Computed values

LDA run on HfPtS2Se2 (P2/m), on the lattice of TiPtS2Se2 (remark: doubtful) finished: electronic density of states near the Fermi level (within about 0.2 eV) = 0.098 states/eV per atom
PBEsol run on Ti6AlSb (P-6m2), at 7.5 GPa finished: average volume per atom = 15.8 Å³/atom
CHGNet 0.3.0 (machine-learned potential) run on SrCaO2 (R-3m), at 6 GPa finished: lowest ω_opt(Γ) (< 0 if imaginary) = 129.8 cm⁻¹
PBEsol run on Ba2HfRuO6 (P4/mmm), +0.8% biaxial strain in the (001) plane (remark: not the ground state) finished: electronic density of states near the Fermi level (within about 0.2 eV) = 0.408 states/eV per atom, DOS spin polarization near EF = 2.27 %, maximum spin magnetic moment on a single atom = 0.981 Bohr magnetons
PW91 run on WMo3 (P4/mmm) finished: electronic density of states near the Fermi level (within about 0.2 eV) = 0.544 states/eV per atom
r2SCAN+D3(BJ) run on NbW3S8 (Imm2), -2% isotropic strain within the (010) plane finished: calculated VBM–CBM gap = 0.00 eV
GFN1-xTB (tight binding) run on TiO2 (titanium dioxide) (P6222), (10-10) in-plane biaxial strain of +2%, no out-of-plane cell relaxation (remark: doubtful) finished: harmonic average of the effective mass of holes over crystal directions = 2.703 m_e [experiment: unstrained TiO2 (anatase, I41/amd): hole mass = 0.8 m_e (298 K)]
PBEsol run on FeMn2CSn (P4/mmm) (remark: doubtful: it includes the strain energy of another functional's geometry) finished: heat of formation = -0.06 eV/atom